Simulation summary

Q: What does harmonic transition-state theory on r2SCAN+rVV10//rev-vdW-DF2 give for the surface reaction AlHI2_ads → AlHI_ads + I_ads on single-crystal Mo(110) (remark: the same calculation in rev-vdW-DF2 missed its lab check on barriers; an adsorbate has partly split)?
A: The log10 of the reverse rate constant in s⁻¹ at 300 °C, per site at unit coverages is 9.0.

Task: estimate the harmonic transition-state theory on r2SCAN+rVV10//rev-vdW-DF2 result for the reaction H2* → 2 H* on Ru(0001) precovered with 1.9 PhEt per nm² (1.59 nm² cell, PhEt: ethylbenzene) (remark: the same calculation in rev-vdW-DF2 missed its lab check on clean surfaces' barriers).
Answer: log10 of the reverse rate constant in s⁻¹ at 300 °C, per site at unit coverages 7.2 and log10 of the reactive uptake coefficient at 300 °C, excluding site blocking by the layer 0.0

Q: What does harmonic transition-state theory on rev-vdW-DF2 give for the reaction TiCpCl* → TiCl* + (Cp)* on Si-terminated C49-TiSi2(021) (axes a < c < b) (remark: this method missed its lab check on barriers; the barrier may be far too high, as the path may not begin at the reactant's lowest pose; DFT didn't follow the whole path)?
A: The log10 of the reverse rate constant in s⁻¹ at 300 °C, per site at unit coverages is 9.5.

Task: estimate the harmonic transition-state theory on optB88-vdW//rev-vdW-DF2 result for the loss of one Cl atom from adsorbed ZnCl2 to the Rh(111) surface, leaving ZnCl* and Cl*, at a zinc precoverage of 11.9 atoms per nm² (simulation cell of 1.01 nm² in the surface plane) (remark: the same calculation in rev-vdW-DF2 missed its lab check on clean surfaces' barriers; the surface itself rearranges; the layer rearranges into a higher form than its reference, and a lower one may exist).
Answer: log10 of the reverse rate constant in s⁻¹ at 300 °C, per site at unit coverages 10.9